DFT results

When Co2VSi2 [I4/mmm] (on the lattice of Co2ZrSi2) is calculated with LDA, the magnetization M is 0.01 μB/atom.